{"compound": "Ti3Ta2NbMn6Ge5Si", "space_group": "#38", "method": "r2SCAN", "remark": "the magnetic order is undecided", "maximum atomic magnetic moment μ_max [μB]": 3.14, "μ_0M_s [T]": 0.00, "absolute spin polarisation at the Fermi level [%]": 0.00, "energy of the lowest non-ferromagnetic order relative to the ferromagnetic state [meV per magnetic atom]": -2.6}
{"compound": "CrNbO5", "space_group": "#5", "method": "r2SCAN+U+rVV10", "E_form [eV/atom]": -2.3}
{"compound": "V6InGa(103) surface", "space_group": "#123", "method": "r2SCAN", "specific surface energy [J/m²]": 2.3}
{"compound": "YNiO3", "space_group": "P21/c", "method": "r2SCAN+U", "mean atomic volume [Å3/atom]": 11}
{"compound": "KGe3N3", "space_group": "#12", "method": "r2SCAN", "calculated band gap [eV]": 1.6}
{"compound": "bismuth vanadate", "space_group": "#40", "method": "r2SCAN", "calculated band gap [eV]": 3.1}
{"compound": "Ni2CoMoO6", "space_group": "#33", "method": "r2SCAN+U", "calculated band gap [eV]": 1.9}
{"compound": "Na15CaIn4O9F11", "space_group": "Pm", "method": "HSE06", "calculated band gap including spin-orbit coupling [eV]": 1.74}
{"compound": "Ge2O(BO3)2", "space_group": "#5", "method": "r2SCAN", "theoretical density [g/cm^3]": 3.14, "E_compound − E_competing phases [meV per atom]": 73, "crystal binding energy relative to isolated atoms [eV/atom]": 5.71}
{"compound": "MnAlF7", "space_group": "#20", "method": "r2SCAN+U", "average potential for lithium uptake down to 1.5 V [V]": 3.38, "Li storage capacity down to 1.5 V [mAh/g]": 499, "volume expansion on discharge to 1.5 V vs. Li metal [%]": 31}
{"compound": "Co3B2", "space_group": "#31", "method": "r2SCAN", "remark": "the magnetic order is undecided", "maximum atomic magnetic moment μ_max [μB]": 2.08, "μ_0M_s [T]": 0.57, "absolute spin polarisation at the Fermi level [%]": 48, "energy of the lowest non-ferromagnetic order relative to the ferromagnetic state [meV per magnetic atom]": 0.0}
{"compound": "MnNbN", "space_group": "#129", "method": "PBEsol+DMFT at 600 K, paramagnetic", "DMFT mass enhancement 1/Z": 3.86, "DMFT-calculated electronic heat capacity coefficient per f.u. [mJ/(mol K²)]": 44.4, "instantaneous on-site magnetic moment m_inst (DMFT) [μB]": 2.57, "long-time μ_loc (DMFT) [μB]": 1.73, "paramagnetic DMFT band gap [eV]": 0.0}